DFT (PBEsol) run on CSi12Sn3 in Fmm2 (remark: doubtful: the cell and its end members may not have kept one structure) finished: ΔH_mix relative to CSi3 (P-4m2) and SnSi3 (P-4m2) = 25.07 meV atom⁻¹